First-principles data

When La3IrC4 (C2/m) is calculated with r2SCAN+rVV10, the rigidity modulus is 35 GPa and the Young's modulus is 94 GPa.
We ran r2SCAN+rVV10 on orthorhombic Al8Ba2La5NaZn16 (Pmmm) and found that its rigidity modulus is 31 GPa and its Young's modulus is 79 GPa.
When tetragonal Mo14W (I4/m) is calculated with r2SCAN, the rigidity modulus is 129 GPa and the Young's modulus is 334 GPa.
When hexagonal As3Sc4Se (P-6m2) is calculated with PBEsol, the rigidity modulus is 58 GPa and the Young's modulus is 143 GPa.
We ran r2SCAN on monoclinic Ag4CuIn4Li5O20Sc6 (C2/m) and found that its rigidity modulus is 40 GPa and its Young's modulus is 107 GPa.
When LiCaYMg3N4 (P1) is calculated with r2SCAN, the rigidity modulus is 94 GPa and the Young's modulus is 223 GPa.
When triclinic As7Cs6RbS15Si (P1) is calculated with r2SCAN, the rigidity modulus is 5 GPa and the Young's modulus is 13 GPa.
We ran r2SCAN on orthorhombic Ga2N4SiZn (Pmn2_1) and found that its rigidity modulus is 120 GPa and its Young's modulus is 301 GPa.
We ran r2SCAN on tetragonal CdHf2O6Sr (P4_2/nmc) and found that its rigidity modulus is 96 GPa and its Young's modulus is 246 GPa.
When cubic Co3Si (Fm-3m) is calculated with r2SCAN, the rigidity modulus is 103 GPa and the Young's modulus is 267 GPa.
We ran r2SCAN+rVV10 on VIn15P16 (I-43m) and found that its rigidity modulus is 33 GPa and its Young's modulus is 85 GPa.
When Sc7Pd39BeAlSn8 (Imm2) is calculated with r2SCAN, the rigidity modulus is 54 GPa and the Young's modulus is 143 GPa.
When tetragonal Mo5N29Ti25 (P4/m) is calculated with r2SCAN, the rigidity modulus is 186 GPa and the Young's modulus is 463 GPa.
When FeNi3Pd2 (C2/m) is calculated with r2SCAN, the rigidity modulus is 73 GPa and the Young's modulus is 195 GPa.
When orthorhombic disodium disilicate (Pbcm) is calculated with r2SCAN, the rigidity modulus is 28 GPa and the Young's modulus is 72 GPa. Experimentally, Na2Si2O5 (amorphous) has a shear modulus of 22.9 GPa and a Young's modulus of 60.3 GPa.
We ran r2SCAN+U on rhombohedral MgNiO6ScTa (R3) and found that its rigidity modulus is 90 GPa and its Young's modulus is 231 GPa.
We ran r2SCAN on orthorhombic B2BaNi2 (Cmcm) and found that its rigidity modulus is 39 GPa and its Young's modulus is 101 GPa.
When cubic Ni4O3 (Pm-3m) is calculated with r2SCAN, the rigidity modulus is 77 GPa and the Young's modulus is 204 GPa.
When BaTi10Tc8Ge2 (P4/mmm) is calculated with r2SCAN, the rigidity modulus is 54 GPa and the Young's modulus is 140 GPa.
We ran r2SCAN on Rb2Ti2Nb5O10 (I4/mmm) and found that its rigidity modulus is 59 GPa and its Young's modulus is 151 GPa.
When In2SiO5 (C2/c) is calculated with r2SCAN, the rigidity modulus is 63 GPa and the Young's modulus is 166 GPa.
When orthorhombic MgO2Zn (Pbam) is calculated with r2SCAN, the rigidity modulus is 41 GPa and the Young's modulus is 111 GPa.
We ran r2SCAN on orthorhombic Ba3Cu2Ni (Cmcm) and found that its rigidity modulus is 7 GPa and its Young's modulus is 17 GPa.
When tetragonal AsBa4Se3 (I4/mmm) is calculated with r2SCAN+rVV10, the rigidity modulus is 20 GPa and the Young's modulus is 52 GPa.